Computed values

Compound, Case, Theory, Remark, IR intensity per cell with the field normal to the surface [km/mol]
"hydroxylated α-cristobalite SiO₂(101) (single silanols, 4.9 OH/nm²)", "band of the bend of OH bonded to Si (mixed with the Si-O stretch of OH bonded to Si; motion of the slab's own bonds; the higher in wavenumber of 2 such; 4 modes per cell), A_cell = 1.6 nm²", rev-vdW-DF2, not checked against measurements, 41